With HSE06 on r2SCAN geometries, we obtain for N interstitial at the 30° Shockley partial dislocation in Si (space group Fd-3m) (Burgers vector 1/6⟨112⟩, line along ⟨110⟩, glide plane (111), core structure: glide set, with its core atoms paired along the line, one defect per 15.4 Å of line) (remark: the same calculation in r2SCAN missed its lab check) a defect–dislocation binding energy for q = 0, positive for attraction of 1.21 eV, a defect–dislocation binding energy for q = +1, positive for attraction of 1.22 eV and a defect–dislocation binding energy for q = -1, positive for attraction of 1.39 eV.